r2SCAN run on ruthenium metal (P6_3/mmc, No. 194), ordered alloy formed by replacing 1 out of every 16 Ru atoms with Zn, Ru15Zn (P-6m2), uncharged cell, stretched in the [0001] direction with all other strains free to relax (remark: not checked against measurements; run without spin, though a magnetic state lies lower at the highest stress; earlier instabilities weren't tested; the pure host has one before its peak) finished: ideal tensile strength (first maximum of the true stress) = 31.4 GPa, nominal tensile strain at the stress maximum = 12.5 %, relative change in ideal tensile strength (ITS) compared with the undoped material = -30.9 %
HSE06-D3(BJ)//r2SCAN+rVV10 run on OH-terminated α-cristobalite SiO2(101) with 4.9 OH nm⁻² as single silanols, reaction O-H* + AsCl3 → O-AsCl2* + HCl (first ligand exchange), cell area 1.63 nm² finished: position of the reacted slab's lowest empty electronic state relative to E_vac after release of any product gas = -2.18 eV
BEEF-vdW on rescaled rev-vdW-DF2 geometries run on B diffusion into the Si/Ti-terminated Ti5Si3(0001) surface, boron at 2.1 atoms per nm², moving from its lowest energy minimum at depths up to 2.15 Å to its lowest at depths of 2.15 to 4.3 Å (remark: not checked against measurements) finished: overall electronic energy barrier (w/o ZPVE) = 3.43 eV
LAK on r2SCAN geometries run on amorphous Ga-Zn-O with Ga:Zn = 2:1, O atom (bonded to 3 Ga; 2.54 Å from the defect) at an O vacancy holding two H (charge 0; as two H on metals; the missing O was bonded to 2 Ga and 2 Zn; nearest metals Zn at 1.7 Å, Ga at 2.0 Å, Ga at 2.2 Å, Zn at 2.4 Å and Zn at 3.5 Å) (remark: such values missed their lab check; a learned potential made the glass) finished: oxygen-17 quadrupolar coupling C_Q = 5.38 MHz
B3LYP-D4/C-PCM run on cleavage of the Si–Ge bond by aqueous NH2O⁻ in the SiH(OH)2-GeH3 cluster model of SiGe, 3 additional explicit H₂O, etchant at 1 mol L⁻¹, associative reaction path (remark: this method missed its lab check; ωB97M-V's barriers for Ge and SiGe are far above those from measured etch rates) finished: Gibbs free energy rise ΔG (25 °C, between the two barrier-defining points of ωB97M-V) = 56.7 kJ mol⁻¹
r2SCAN run on amorphous In-Zn oxide (In:Zn = 1:2), O atom (bonded to 2 In and 1 Zn; to 2 In and 2 Zn without the defect; 3.26 Å from the defect) at an O vacancy holding one H (charge -1; as H on metal; the missing O was bonded to 3 In and 2 Zn; nearest metals In at 1.8 Å, Zn at 2.1 Å, In at 2.3 Å, In at 2.8 Å and Zn at 2.9 Å) (remark: not checked against measurements; a learned potential made the glass; it may ionize in a larger cell; metals trap two of the electrons, and in HSE06 such forms are almost never as stable as charge +1; without the cell's charged background, about 0.2 eV higher per unit of positive charge; with the core hole its sign may differ) finished: O 1s binding energy shift without final-state effects, relative to the O average in the defect-free film = -0.27 eV, O 1s binding energy shift in the initial-state approximation, relative to the same atom without the defect = -0.18 eV
RPBE//rev-vdW-DF2 run on reaction Ti(N(CH3)2)2Cl2* → Ti(N(CH3)2)2Cl* + Cl* on Al-terminated γ-TiAl(110) precovered with 3.7 N(CH3)2 per nm², supercell area of 1.37 nm² (remark: may include the slab's own magnetism; the program warned about an electronic state; the layer rearranges into a higher form than its reference, and a lower one may exist; the reactant is unbound in this method, so this means little) finished: energy barrier for the surface reaction from the adsorbed initial state = 3.22 eV
r2SCAN on r2SCAN+rVV10 geometries run on clean Cu(100) surface, intact adsorbed acetylacetone (enol), surface coverage 0.99 nm⁻² finished: electron work function (EWF) with adsorbate = 3.95 eV
r2SCAN on HSE06 geometries run on HZO (Pc, No. 7), Y at the Zr position complexed with Ta at the Hf position (Y_{Zr}–Ta_{Hf}), polar orthorhombic polymorph, (001) planes occupied alternately by hafnium and zirconium, defect with net charge +1, electron spin 1/2 and symmetry close to C1 (remark: a lower, rearranged state exists) finished: total hafnium spin population = -0.03 electrons, total oxygen spin population = 1.04 electrons, total tantalum spin population = 0.00 electrons, total yttrium spin population = 0.00 electrons, total zirconium spin population = -0.01 electrons
PBEsol + harmonic transition-state theory on rescaled r2SCAN geometries and vibrations run on an extra B atom in amorphous W2N, mean over cells, no tunneling (remark: not checked against measurements; the glass itself settled at a site, which makes this unsure; a most stable site has a host atom moved to another place, and a lower one may have been missed; a cell of the glass isn't fully settled; the settled glass's own saddles weren't calculated, which makes the barrier unsure; for H in metallic glasses such barriers are mostly above the measured ones; a learned potential made the glass; may be off by several orders of magnitude) finished: common logarithm of the diffusion coefficient D (m² s⁻¹) at 25 °C = -57.9, common logarithm of the diffusion coefficient D (m² s⁻¹) at 100 °C = -47.6, common logarithm of the diffusion coefficient D (m² s⁻¹) at 400 °C = -29.3
LAK on r2SCAN geometries run on amorphous In-Ga oxide (In:Ga = 1:5), O atom (bonded to 1 In and 2 Ga; 3.45 Å from the defect) at an O vacancy holding one H (charge -1; as H on metal; the missing O was bonded to 1 In and 2 Ga; nearest metals Ga at 1.3 Å, Ga at 2.0 Å, In at 2.2 Å, Ga at 3.5 Å and Ga at 3.6 Å) (remark: such values missed their lab check; a learned potential made the glass; metals trap two of the electrons, and in HSE06 such forms are almost never as stable as charge +1) finished: oxygen-17 quadrupolar coupling C_Q = 4.27 MHz
PBEsol + non-self-consistent spin-orbit coupling on rescaled r2SCAN geometries run on Al3Zr (I4/mmm), free-standing 2 nm thick (101) film, D023 structure, 41 atomic layers, both faces Al-terminated and cut 0.49 Å above the next Al layer, 300 K, current along [010] (remark: not checked against measurements) finished: ballistic Landauer conductance per unit width at μ − EF = -0.2 eV = 9.11 G₀/nm, ballistic Landauer conductance per unit width at μ − EF = -0.1 eV = 10.0 G₀/nm, ballistic Landauer conductance per unit width at μ − EF = +0.1 eV = 8.73 G₀/nm, ballistic Landauer conductance per unit width at μ − EF = +0.2 eV = 8.16 G₀/nm
RPBE on r2SCAN geometries run on ruthenium monosilicide (Pm-3m, No. 221), Re diffusing by the vacancy mechanism, substituting for Si, as a complex with a vacant Si site (remark: not checked against measurements; activation energies built on it missed their lab check) finished: 3D migration barrier = 1.94 eV, peak energy of the highest impurity–vacancy exchange step, measured from the most strongly bound impurity–vacancy pair = 1.94 eV
LAK on r2SCAN geometries run on am-InGaZnO4, O atom (bonded to 1 In and 2 Ga; 2.96 Å from the defect) at an O vacancy holding one H (charge -1; as H on metal; the missing O was bonded to 1 In, 2 Ga and 1 Zn; nearest metals Zn at 1.9 Å, Ga at 1.9 Å, In at 2.5 Å, Ga at 2.9 Å and Ga at 3.1 Å) (remark: such values missed their lab check; a learned potential made the glass; it may ionize in a larger cell; metals trap two of the electrons, and in HSE06 such forms are almost never as stable as charge +1; includes a lasting rearrangement of the glass) finished: oxygen-17 quadrupolar coupling C_Q = 5.33 MHz
r2SCAN on HSE06 geometries run on zinc-blende silicon carbide, Pt at the Si position (Pt_{Si}), 3C polytype, charge 0, spin 1, about Cs symmetry, nucleus: Si with 4 C at 1.84 to 1.88 Å, 3.13 Å from the atom with the most spin (remark: the ground state is unsure; the isotropic part lacks core polarization) finished: ²⁹Si isotropic hf coupling (Axx + Ayy + Azz)/3 = 3.83 MHz, anisotropic HF interaction constant b for ²⁹Si (defined by A∥ = a + 2b) = 0.22 MHz
PBEsol run on NH2/NH-terminated β-Si3N4(10-10) (4.5 NH2 nm⁻², 4.5 NH nm⁻²), band of the rock of NH2 bonded to Si (6 modes per cell) at the reacting site before the step N-H* + HfCl4 → N-HfCl3* + HCl, 1.3 nm² surface cell (remark: not checked against measurements) finished: IR intensity per cell with the field normal to the surface = 0.3 km/mol
PBEsol ΔSCF on r2SCAN+rVV10 geometries run on bare cubic TaN(100), distorted, N atom (bonded to 2 C and Hf) of intact adsorbed Hf(NMe2)4, coverage 0.65 per nm² (remark: not checked against measurements; the thin slab distorts; the surface is metastable, as it has a lower form; the slab is probably too thin, so it may be 0.4 eV off; the hole is probably overscreened in this small cell; a charge-transfer final state, so the main line may lie higher) finished: N 1s core-level shift relative to N bonded to 2 C and Hf in gas-phase Hf(NMe2)4 (adsorbate-free surface's work function added) = -0.46 eV
r2SCAN+rVV10 with HSE06 band edges run on monoclinic arsenic(III) telluride, Bi at the Te position (Bi_{Te}), Wyckoff 4i, first shell of 3 As, mean neighbour distance 2.80 Å, at the chemical-potential limit most favourable to the defect (Bi: -0.66 eV, Te: -0.01 eV, zero = pure element) (remark: the defect may not keep this charge in a larger cell; not checked against measurements) finished: charge-state +2 formation energy (EF at the VB maximum) = 1.24 eV
LAK ΔSCF on r2SCAN geometries run on amorphous HfO2 between TiN(001) electrodes, O atom (bonded to 2 Hf at 1.90 to 1.97 Å with an angle of 132°; 2.3 Å from the defect's centre; 2.3 Å into the amorphous HfO2 from the electrode's outer plane) at a Ti vacancy (in the electrode's outer plane) in a stack (remark: atoms' shifts narrowly missed their lab check; one small model of the interface; the stack has a lower, rebuilt form) finished: O 1s core-level shift relative to the same atom in the defect-free structure = -0.64 eV
ωB97X-D3(BJ) run on reaction of W(OH)Cl5 with H2O to form W(OH)2Cl4 and HCl in the gas phase finished: new W–O bond length in the first product = 1.84 Å, Mayer's bond order for the new tungsten-oxygen bond in the first-listed product = 1.32, Hirshfeld atomic charge of tungsten in product 1 = 0.69 e, distance between the newly bonded H and Cl atoms in the second product = 1.28 Å, BO_Mayer(H–Cl) of the new bond in product 2 = 0.99
r2SCAN with a full core hole run on amorphous In-Zn-O with In:Zn = 2:1, O atom (neighbours Zn at 1.88 Å (which has 4 O), Zn at 2.01 Å (5 O), In at 2.12 Å (6 O); 2.95 Å from the defect) at an O vacancy (charge +2; the missing O was bonded to 2 In and 1 Zn; nearest metals In at 2.1 Å, Zn at 2.4 Å, In at 3.0 Å, Zn at 3.0 Å and In at 3.2 Å), convolved with a 1 eV broadening function, energies calibrated on the observed peak of ZnO (remark: not checked against measurements; a learned potential made the glass; includes a lasting rearrangement of the glass) finished: cross section at the 1st of 3 maxima in the O K-edge NEXAFS spectrum = 0.95 Mb, maximum cross-section σ_max of O K-edge absorption peak 2 of 3 = 0.53 Mb, photoabsorption cross-section σ at the 3rd of 3 O K-edge peaks = 0.47 Mb
r2SCAN run on amorphous mixed oxide of indium, gallium and zinc in the atomic proportions 3:1:2, O atom (bonded to 2 In, 1 Ga and 1 Zn; 3.78 Å from the defect) at interstitial H (charge -1; as H on metal; nearest metals Zn at 1.7 Å, In at 1.9 Å, In at 2.2 Å, In at 2.8 Å and In at 3.2 Å) (remark: not checked against measurements; a learned potential made the glass; usually not the lowest form at this charge; without the cell's charged background, about 0.2 eV higher per unit of positive charge; with the core hole its sign may differ) finished: O 1s binding energy shift without final-state effects, relative to the O average in the defect-free film = -0.37 eV, O 1s binding energy shift in the initial-state approximation, relative to the same atom without the defect = -0.19 eV
HSE06 run on V_Ga close to the coherent Al0.25Ga0.75N/GaN(0001) heterointerface, Al0.25Ga0.75N strained to GaN, GaN (000-1) N-face against Al0.25Ga0.75N, interface 2, 3.5 Å into Al0.25Ga0.75N, site bonded to 4 N (remark: one site in one model) finished: total spin magnetization in charge state 0 = 3 μ_B, shortest N–N internuclear distance across the vacancy with defect charge q = 0 = 3.47 Å, peak single-atom spin from Hirshfeld population analysis, on N, in the 0 charge state = 0.63 μ_B
PBEsol on HSE06 geometries run on Si3N4 on polar-face GaN, N vacancy (charge -1; 5.3 Å into the amorphous Si3N4 from the interface at the N face (000-1) of GaN; nearest its centre are Si at 1.3 Å, Si at 1.8 Å and Si at 1.9 Å) in a stack (remark: atoms' shifts narrowly missed their lab check; one small model of the interface) finished: initial-state N 1s core-level shift (CLS) in binding energy due to the defect for a single atom at 2.7 Å from its centre (lower in value of 2 inequivalent sites there) = -0.33 eV, defect-induced initial-state N 1s binding-energy shift for one atom 2.7 Å from the defect center (higher-valued of 2 site types at that distance) = -0.18 eV, N 1s ΔBE due to the defect (initial state, single atom, r = 2.8 Å from the defect centre) = -0.63 eV, initial-state Si 2p core-level shift (CLS) in binding energy due to the defect for a single atom at 2.9 Å from its centre (lower in value of 2 inequivalent sites there) = -0.69 eV, defect-induced initial-state Si 2p binding-energy shift for one atom 2.9 Å from the defect center (higher-valued of 2 site types at that distance) = -0.51 eV, N 1s ΔBE due to the defect (initial state, single atom, r = 2.9 Å from the defect centre) = -0.94 eV
r2SCAN with HSE06 band edges run on Al8SbAs7 (F-43m), interstitial Ti, an ordered alloy, in the growth that favours it most, with chemical potentials relative to the elements of -1.11 eV for Ti (remark: a lower state may be missing; not checked against measurements) finished: charge-state +2 formation energy (EF at the VB maximum) = 0.74 eV, charge-state +1 formation energy (EF at the VB maximum) = 1.30 eV, midgap formation energy = 2.13 eV
LAK on r2SCAN geometries run on amorphous In-Ga-O with In:Ga = 1:2, O atom (bonded to 3 Ga; 3.18 Å from the defect) at interstitial H (charge -1; as H on metal; nearest metals Ga at 1.5 Å, Ga at 2.5 Å, Ga at 3.0 Å, Ga at 3.1 Å and Ga at 3.3 Å) (remark: such values missed their lab check; a learned potential made the glass; usually not the lowest form at this charge) finished: oxygen-17 quadrupolar coupling C_Q = 5.32 MHz
PBEsol ΔSCF on r2SCAN+rVV10 geometries run on Mo(110), with half a layer of O in threefold hollows (2×1), N atom (bonded to 2 C and Si) of intact adsorbed SiH3(NMe2), coverage 0.89 per nm² (remark: not checked against measurements; at best metastable, as a reacted form is lower) finished: core-level N 1s binding-energy shift (relative to N bonded to 2 C and Si in gaseous SiH3(NMe2), after adding the adsorbate-free surface's work function) = -0.59 eV
RPBE on rescaled rev-vdW-DF2 geometries run on substitutional Nb on a top-layer Ti site of the Si/Ti-terminated C54 TiSi2(131) surface, indices refer to a cell with a < b < c (remark: the same calculation in rev-vdW-DF2 missed its lab check on pure metals) finished: substitutional formation energy E_form (Nb supplied by solid niobium, Ti removed to solid titanium) = 0.37 eV, segregation energy ΔE_seg referenced to a like site 4.6 Å beneath the surface (negative values favour this site) = 0.43 eV
PBEsol run on Au_3/CH3–Si(111) (one CH3 on each top-layer Si atom), lowest-energy isomer identified, without surface reaction (remark: the same calculation in r2SCAN+rVV10 missed its lab check; may include a change of the surface itself; an atom lies within the surface; includes the cost of raising sunken adatoms to the surface; the intact adatom is only metastable; rests on an intact structure that is metastable against reacting with the surface) finished: −E_form per atom of the adsorbed cluster, relative to isolated adatoms (positive = stable) = 0.45 eV, adatom detachment energy (one atom, final state an isolated adatom) = 0.42 eV
r2SCAN with HSE06 band edges run on indium aluminum arsenide InAl3As4 (P-43m, No. 215), interstitial Li atom (Li_{i}), alloy with an ordered atomic arrangement (remark: a lower state may be missing) finished: most positive stable charge state = 1 e, lowest stable charge state = 0.00 e
optB88-vdW//rev-vdW-DF2 run on transfer of one hydrogen atom from CH3OH* to the surface, leaving CH2OH*, on Rh(111) initially covered with 1.9 EtCp groups/nm², supercell area of 1.57 nm² (remark: not checked against measurements) finished: reaction energy relative to isolated adsorbed species, without coadsorbate interactions = 0.08 eV
r2SCAN on HSE06 geometries run on α-aluminium oxide, O vacancy complexed with Hf at the Al position (V_{O}–Hf_{Al}), charge -1, spin 1, about C1 symmetry, nucleus: O with 4 Al at 1.82 to 1.97 Å, 3.15 Å from the atom with the most spin (remark: the ground state is unsure; in a test radical the isotropic part was over 25% off the all-electron value) finished: isotropic hyperfine interaction with the oxygen-17 nucleus = -27.0 MHz, ¹⁷O anisotropic hfi parameter (A∥ − a)/2 = -3.22 MHz